Calculated properties

Formula  Symmetry  Theory  Result
Ni2CoTeO6  No. 146  DFT (r2SCAN)  average volume per atom 10.5 A^3/atom
MnFeAs  No. 62  DFT (r2SCAN)  heat of formation -0.22 eV atom⁻¹